| formula | space group | theory | bulk modulus [GPa] |
|---|---|---|---|
| Al4Cu2Sc3 | No. 12 | r2SCAN | 91 |
| BaMgO6SrTe | No. 216 | r2SCAN | 131 |
| AgCu3Sr4 | No. 25 | r2SCAN | 29 |
| O21S6Sb2 | No. 2 | r²SCAN+rVV10 | 26 |
| Au5Cu | No. 123 | r2SCAN | 155 |
| CoHf2N2 | No. 139 | r2SCAN | 257 |
| Al4Ba7Si9 | No. 42 | r2SCAN | 46 |
| Pd3S4Sm | No. 223 | r2SCAN | 114 |
| kröhnkite-type Na2Fe(SO4)2·2H2O | - | r²SCAN+U | 46 |
| CaFe2PSi | No. 107 | r2SCAN | 110 |
| Ca2CuAu3Al4 | P-4m2 | r2SCAN | 88 |
| CaMg14Ga | Amm2 | r2SCAN | 38 |
| Ba2Cu2ThSe5 | C2/m | r²SCAN+rVV10 | 50 |
| K2O6Si2Zn | No. 20 | r2SCAN | 56 |
| CoLaN3 | No. 2 | r2SCAN | 73 |
| AgSi2Sr2 | No. 12 | r2SCAN | 45 |
| Al4Cu7Zn | No. 2 | r2SCAN | 138 |
| YAu3Al2 | Cmmm | r2SCAN | 124 |
| Rh5SrY4 | No. 123 | r2SCAN | 98 |
| trigonal Bi2Ge2Te5 | - | r²SCAN+rVV10 | 31 |
| Ba3Sn2MoO9 | C2/m | r²SCAN+U | 163 |
| Cu2YZn5 | No. 71 | r2SCAN | 94 |
| BaP8 | No. 2 | r2SCAN | 41 |
| O6RuSr2Zr | No. 225 | r2SCAN | 180 |
| LaO6Y3 | No. 5 | r2SCAN | 139 |
| Au2BiY2 | No. 127 | r²SCAN+rVV10 | 89 |
| PSn2Ti6 | No. 189 | r2SCAN | 128 |
| TaW7 | No. 166 | r2SCAN | 307 |
| Li2CaTa2O7 | I4/mmm | r2SCAN | 122 |
| AcBrCl2 | No. 6 | r²SCAN+rVV10 | 32 |
| Ag4LaY | No. 65 | r2SCAN | 72 |
| ScCoIrGa | F-43m | r2SCAN | 157 |